Simulation summary

When the gas-phase abstraction Sc(Me-amd)3 + H → Sc(CH3NC(CH3)NCH2)(Me-amd)2 + H2 (Me-amd: N,N'-dimethylacetamidinate) is calculated with ωB97X-D3(BJ), the partial atomic charge (Hirshfeld) on Sc in product 1 is 0.52 e, the length of the new H-H bond in the second product is 0.76 Å and the Mayer BO (new H-H bond, product 2) is 1.00.